Task: estimate the HSE06@PBE result for Mg4TeO7 (F-43m, cubic) (biaxially strained by -2.4% in the (001) plane).
Answer: theoretical electronic band gap 2.48 eV

Q: What does DFT (LDA) give for L12 AuAg3 (Pm-3m) (on the lattice of MgAg3) (remark: doubtful)?
A: The average vF is 11.18 10⁵ m/s.

Q: What does DFT-PBEsol give for PdAuSn6Bi2 (C2, monoclinic)?
A: The D_calc is 9.429 g/cc, the average nearest-neighbor distance is 2.819 angstrom, the unit-cell parameter a is 6.551 angstrom, the b is 11.83 angstrom, the lattice constant c is 6.517 angstrom and the lattice angle β of the conventional cell is 90.11 degrees.

Task: estimate the DFT-PBEsol result for Fe2MnPtB4 (Pm, monoclinic).
Answer: mean distance d_avg of the 7 nearest atoms from the Mn site 2.155 angstrom

Q: What does DFT-r2SCAN give for ScYO3 (R3c, rhombohedral) (-0.75% strain applied along the [0001] axis)?
A: The strain energy Es is 0.427 meV/atom and the tension-positive uniaxial stress is -1.140 GPa.

Task: estimate the DFT-PBEsol result for LuNbO4 (I41/amd).
Answer: lowest optical phonon frequency at Γ (imaginary shown as negative) 70.24 cm-1, mean clamped-ion dielectric constant 4.128, long-wavelength index of refraction (isotropic average) 2.032 and ne − no 0.158

Task: estimate the revPBE+D3(BJ) result for SrHgOTe (Cmcm) (remark: doubtful: it includes the strain energy of another functional's geometry).
Answer: formation energy -0.99 eV/atom

Task: estimate the PET-OMat-S (machine-learned potential) result for TiTa4VC4 (C2/m) (+1% biaxial strain in the (001) plane).
Answer: strain energy Es 3.343 meV/atom and mean in-plane normal stress in the tension-positive convention 4.348 GPa

Task: estimate the DFT-HSE06 result for caesium bismuthide (Fm-3m, cubic) (constrained to the Rb3Bi lattice).
Answer: theoretical smallest valence-to-conduction band gap at the same k-point 1.657 eV

Task: estimate the DFT-r2SCAN result for B6P (R-3m) (at 6 GPa).
Answer: lowest optical phonon frequency at Γ (imaginary shown as negative) 344.8 cm-1

Task: estimate the DFT-PBE result for AuNiIn8 (C222, orthorhombic).
Answer: D_calc 8.002 g/cc, average nearest-neighbor distance 2.735 angstrom, unit-cell parameter a 6.418 angstrom, b 11.83 angstrom, lattice constant c 6.421 angstrom and mean distance d_avg of the 8 nearest atoms from the Ni site 2.720 angstrom

Q: What does PBE+U give for CdMnC2O6 (R-3, rhombohedral)?
A: The mean atomic volume is 11.4 Å3/atom.

Task: estimate the DFT-PBE result for NiPt (P2).
Answer: mean atomic volume 13.5 Å3/atom

Q: What does SevenNet-l3i5+D3(BJ) (machine-learned potential) give for ZrTi3O8 (P2/m, monoclinic) (biaxially strained by -1% in the (010) plane)?
A: The mean atomic volume is 11.0 Å3/atom.

Q: What does TPSS give for Mo3ReTe8 (Pmm2, orthorhombic) (remark: doubtful: it includes the strain energy of another functional's geometry)?
A: The formation energy is -0.16 eV/atom.

Task: estimate the DFT (LDA) result for elpasolite cesium lithium yttrium chloride (-1.6% strain applied along the [001] axis).
Answer: strain energy Es 0.920 meV/atom and tension-positive uniaxial stress -0.695 GPa